First-principles data

Within r²SCAN+rVV10, a (2 0 1)-oriented surface of PrNHCl in Pnma is found to have an E_surf of 0.5 J m⁻². layered hexagonal MgMoN2 was studied in DFT (r2SCAN) (remark: without LO-TO splitting), where its highest Γ-point phonon frequency equals 794 cm^-1. spinel Y2CdSe4 was studied in r²SCAN+rVV10, where its lattice thermal conductivity along the a axis at room temperature from the Boltzmann transport equation with r2SCAN equals 3.61 W m-1 K-1, its lattice contribution to the thermal conductivity along b at room temperature (Boltzmann transport, r2SCAN meta-GGA) equals 3.61 W m-1 K-1, its phonon thermal conductivity along the c axis at room temperature from r2SCAN Boltzmann transport calculations equals 3.61 W m-1 K-1, its r2SCAN BTE mean free path Λ50 at 50% thermal conductivity accumulation at room temperature equals 96.0 nm, its average lattice thermal conductivity κL at room temperature without isotope scattering (Boltzmann transport equation, r2SCAN) equals 3.63 W m-1 K-1 and its 4ph scattering rate Γ_4ph normalised by the total rate for heat-carrying modes at room temperature (BTE with r2SCAN force constants) equals 13.7 %. Within rev-vdW-DF2, CaZnSn in P63/mmc is found to have a heat of formation of -0.5 eV atom⁻¹.